Computed values

amorphous SiO2 with 4.1 OH per nm², reaction [C4H7O2]* + Hf(NMe2)4 → NMe2* + [C4H7O2]Hf(NMe2)3 (Hf(NMe2)4 = tetrakis(dimethylamido)hafnium) at a full inhibitor layer of butanoic acid (bound by nPrCOOH + OH* → C4H7O2* + H2O; 3.4 per nm²), less one molecule per cell,, 1.45 nm² cell, gas at 10 Pa by transition-state theory on HSE06-D3(BJ)//r2SCAN+rVV10 (remark: not checked against measurements; a higher saddle may lie on the way; an unconfirmed saddle; one patch of a glass that a learned potential made; the by-product is still bonded; the slab has a lower form; with estimated vibrations) -> log10 of the net rate per site in s⁻¹, ignoring competing reactions (150 °C) -11.3, log10 of the net rate per site in s⁻¹, ignoring competing reactions (250 °C) -10.2, log10 of the net rate per site in s⁻¹, ignoring competing reactions (350 °C) -9.4
gas-phase dissociative electron attachment e⁻ + NHiPr → MeCH=NH + CH3⁻, parent molecule: isopropylaminyl radical by r2SCAN-D4//ωB97X-D3(BJ) (remark: not checked against measurements) -> thermochemical threshold energy at 0 K 0.84 eV
reaction [Fe(H2O)6]³⁺ + NO3⁻ ⇌ [Fe(NO3)(H2O)5]²⁺ + H2O in aqueous solution, ligand, in any protonation state: nitrate by PBE0-D3(BJ)/SMD//B3LYP-D4 with no outer waters (remark: the same calculation in ωB97M-V/SMD missed its lab check; the method's mean absolute error on like measurements is 8.8 log units) -> log10 of the binding constant at 25 °C 4.3
CH3CHCH2* → CH2CHCH2* + H* on Ru(0001) by rev-vdW-DF2 -> C-H distance in the transition state (breaking bond) 1.45 Å, magnitude of the transition state's imaginary frequency (rigid slab) 820 cm-1, net Bader charge on the adsorbate in the transition state -0.25 e, zero-point correction to the forward barrier -0.11 eV
β-Si3N4 [P6_3/m], complex of substitutional germanium on the silicon site and a nitrogen vacancy, at the N site with 3 Si neighbors (average distance 1.73 Å), spin moment 1 μB in the 0 charge state and 0 μB in the -1 charge state, with the -1 charge state in a metastable structure by HSE06 (remark: such values missed their lab check) -> relaxation energy (charge 0, from the geometry of charge -1) 1.06 eV, Huang Rhys factor (charge 0, from the geometry of charge -1) 26, effective phonon energy (charge 0, along the 0/-1 configuration coordinate) 35 meV, relaxation energy (charge -1, from the geometry of charge 0) 1.07 eV, Huang Rhys factor (charge -1, from the geometry of charge 0) 26, effective phonon energy (charge -1, along the 0/-1 configuration coordinate) 36 meV
Ti(NH3)CpCl2 adsorbed on N/Ti-terminated TiN(100) by RPBE//rev-vdW-DF2 (remark: the same calculation in rev-vdW-DF2 missed its lab check; some starts fell apart, so it may be short-lived) -> formation energy (against Ti(s), CH4(g), HCl(g), NH3(g) and H2(g)) 3.01 eV
non-crystalline InGaZnO4 with 6.9 surface OH per nm², reaction O-Zr(NMe2)3* + H2O → O-Zr(NMe2)2(OH)* + HNMe2 (co-reactant's ligand exchange; following O-H* + Zr(NMe2)4 → O-Zr(NMe2)3* + HNMe2; the grafted Zr is bonded to one O and one OH of the surface), 1.16 nm² surface cell by transition-state theory on RPBE//r2SCAN+rVV10 (remark: r2SCAN+rVV10 missed its lab check on barriers; a higher saddle may lie on the way; a lower path may exist; one patch of a glass that a learned potential made) -> log10 of the rate of crossing the barrier in s⁻¹ (from the gas at 1 Torr, per free site, 200 °C) 1.2, log10 of the rate of crossing the barrier in s⁻¹ (from the gas at 1 Torr, per free site, 300 °C) 1.4, log10 of the rate of crossing the barrier in s⁻¹ (from the gas at 1 Torr, per free site, 400 °C) 1.6, log10 of the rate constant of crossing the barrier in s⁻¹ (from the adsorbed state, 100 °C) 3.6, log10 of the rate constant of crossing the barrier in s⁻¹ (from the adsorbed state, 200 °C) 5.6, log10 of the rate constant of crossing the barrier in s⁻¹ (from the adsorbed state, 300 °C) 6.9
reaction Mo(CH2CHCH2)Cp(CO)2* + O* → MoCp(CO)2* + CH2CH(CH2)O* on Mo(321) by optB88-vdW//rev-vdW-DF2 (remark: this method puts whole depositions too far uphill) -> reaction energy (each species adsorbed separately) 0.41 eV
clean CoSi2(111) surface with Si–Co–Si trilayer termination, surface Co atom (bonded to H and 7 Si; 0.6 Å below the adsorbate-free surface's top heavy atom) beside reacted SiH3(NiPr2) (split into C6H16NSi (on Co and Si) and H (on Co and Si)), adsorbate coverage of 0.91 per nm² by r2SCAN ΔSCF on r2SCAN+rVV10 geometries (remark: its lab check passed, but had no case like this; its calibration, in a metal, may not carry over; other products may be lower) -> core-level Co 2p3/2 binding energy (from the Fermi level, calibrated to one measured line) 778.48 eV
inward C diffusion at Nb(110), C coverage 1.6 × 10¹⁴ cm⁻², on-surface → subsurface (to 2.15 Å depth), lowest-energy site for each by RPBE on rescaled rev-vdW-DF2 geometries -> overall barrier (without zero-point energy) 1.14 eV
a free-standing (011) film of 8 cation layers cut from polar orthorhombic (Pca21) HfO2, polar axis c, with 1 × (O²⁻ added on the positive face and O²⁻ taken off on the negative face) per 37 Å² cell by HSE06 on r2SCAN+rVV10 geometries (remark: not checked against measurements; it may have no barrier to the lower form; only metastable; the k-mesh can miss a band edge) -> ionisation energy (polarization's positive face) 7.64 eV, ionisation energy (polarization's negative face) 5.82 eV, electron affinity (polarization's positive face) 3.29 eV, electron affinity (polarization's negative face) 1.47 eV, theoretical band gap (counting any surface states) 4.35 eV
the reaction Al(EtCp)(CH3)2* → Al(CH3)2* + (EtCp)* on Al-terminated RuAl(100) by rev-vdW-DF2 (remark: this method missed its lab check) -> activation barrier from the adsorbed reactant 0.44 eV, energy of the transition state relative to the gas-phase reactant -1.34 eV
hydroxylated m-ZrO2(-111) surface (4.5 bridging OH/nm²), reaction O-H* + Mo(PhEt)2 → O-Mo(PhEt)(PhEt·H)* (Mo(PhEt)2 = bis(ethylbenzene)molybdenum), 1.33 nm² slab cell, gas phase at 10 Pa by transition-state theory on rev-vdW-DF2//r2SCAN+rVV10 (remark: this method missed its lab check on sticking probabilities; a lower path may exist; the product can fall back, so it assumes a further step that takes 1 s; with estimated vibrations) -> log10 of the net rate per site in s⁻¹, ignoring competing reactions (150 °C) -10.5, log10 of the net rate per site in s⁻¹, ignoring competing reactions (250 °C) -11.3, log10 of the net rate per site in s⁻¹, ignoring competing reactions (350 °C) -11.9, log10 of the net rate per site in s⁻¹, ignoring competing reactions (450 °C) -12.2
TiB2 [P6/mmm], neutral Ti vacancy, rich limits set by the pure elements or spontaneous vacancies, ignoring other compounds by PBEsol on r2SCAN geometries (remark: not checked against measurements; may not be converged with the cell's size) -> formation energy (Ti-rich) 5.60 eV, formation energy (B-rich) 2.21 eV
methylated silica glass (SiCOH) with three Si atoms for every two methyl groups (simulation cell Si27C18O45H54), one N2 molecule, lowest-energy site in one cell, centered 2.72 Å from the nearest atom of the pristine glass, shortest contact N–H 2.64 Å by PBE0-D3(BJ) on r2SCAN+rVV10 geometries (remark: not checked against measurements; the glass is a bond-switching model) -> solution energy (from the free gas, negative if bound) -0.22 eV
palladium (110) surface, bare before adsorption, with 9.3 × 10¹⁴ Cl atoms/cm² adsorbed, reaction HCl(g) → Cl(surface) + 1/2 H2(g), 0.86 nm² surface cell by rev-vdW-DF2//r2SCAN+rVV10 (remark: r2SCAN+rVV10 missed its lab check; a rebuilt layer, which a real surface needn't reach; its electronic state is in doubt; r2SCAN+rVV10's magnetism here may be an artefact) -> mean reaction energy (from zero up to this coverage) -0.67 eV